{"compound": "CuLiNa₂Se₂", "space_group": "No. 187", "system": "substitutional chlorine on the selenium site (Cl_Se) (next to 3 Li), 12.5% Cl", "method": "r2SCAN+rVV10", "remark": "doubtful", "total magnetic moment per cell [μB]": 0.185, "largest on-site spin moment [μB]": 0.009}
{"compound": "ScGa2AlO6", "space_group": "R3", "system": "N substituting for O (site 2 of 2), 16.7% N", "method": "WC", "total magnetic moment per cell [μB]": 1, "largest on-site spin moment [μB]": 0.494}